[HSE06] Al10CuCoW4 [P4/mmm, #123], substitutional Mo impurity at the W site (Mo(W)) (next to 8 Al and 4 Co), 25% Mo substitution: density of states N(E) averaged over approximately E_F ± 0.4 eV = 0.109 states/eV per atom, spin polarization around the Fermi energy = -10.94 %, cell spin magnetic moment = 2.14 μ_B, maximum local spin moment = 2.016 μ_B
[PBEsol] WTaN [P31m, #157] (remark: without LO-TO splitting): highest-frequency Γ mode without LO–TO splitting = 670 cm-1
[r2SCAN] YH6Cu3O6Cl3 [P-3m1, #164] (remark: not the ground state): cell length a = 6.759 Å, cell length c = 5.594 Å
[MGGAC] AlMnCr [I4mm, #107]: density of states N(E) averaged over approximately E_F ± 0.4 eV = 0.605 states/eV per atom
[HSE06] Sr2Bi2O2S3 [C2/m], P substituting for S (10-fold site), 1 in 9: calculated widest DOS gap near the Fermi level E_F = 1.853 eV, calculated energy gap between occupied and unoccupied states = 0.000 eV
[r2SCAN+D3(BJ)-ATM] AlGa3N2Sb2 [P1, #1], neutral N vacancy (V(N)) (site 2 of 4), periodic cell with 32 atoms: density of states N(E) averaged over approximately E_F ± 0.4 eV = 0.190 states/eV per atom
[EAM (force field)] Al2CoFe4 (0001) surface [R-3m, #166], 11.5 Å thick: E_surf = 1.95 J m⁻²
[MS-B86bl] Y5SiSe5 [C2/m, #12]: density of states N(E) averaged over approximately E_F ± 0.4 eV = 0.210 states/eV per atom
[r2SCAN+D3(BJ)] 2H ε-GaSe, substitutional Rh impurity at the Ga site (Rh(Ga)) (site 1 of 2), 1 out of 16: cell length a = 3.768 Å, cell length c = 15.82 Å, mean distance between the dopant and its 4 nearest neighbours = 2.383 Å, change in average atomic volume = -0.935 %
[PBEsol] VAlO4 [Pnc2, #30], neutral vanadium vacancy (Vac(V)), periodic cell with 24 atoms: cell spin magnetic moment = 5 μ_B, maximum local spin moment = 0.853 μ_B
[HSE06] Pd2Nb3 [I4/mmm, #139], neutral Pd vacancy (V(Pd)), 25-atom simulation cell, Pd-rich chemical potentials (remark: doubtful: it includes the strain energy of another functional's geometry): defect formation enthalpy ΔH_f = 3.19 eV
[mTASK] Pt3SeS5 [Cm, #8], 2D slab, 1-layer slab: calculated E_g = 2.35 eV
[BEEF-vdW] Au2Pd (11-20) surface [R-3m, #166], 8.5 Å thick: electron work function = 5.18 eV
[PBEsol] RhFe2Ti (110) surface [F-43m, #216], 6.2 Å thick (remark: doubtful): mean nearest-neighbour distance = 2.482 Å, z_max − z_min of the slab's atomic positions = 4.186 Å, shortest nearest-neighbor distance = 2.437 Å
[HSE06] TiScLa2O6 [P21/c, #14]: calculated E_g = 2.14 eV
[r2SCAN] K2BaCd2Te4 [P-1], Cu substituting for Cd, 1 in 6 (remark: doubtful: the result may have an error that comes from the set-up or the analysis): mean distance between the dopant and its 4 nearest neighbours = 2.833 Å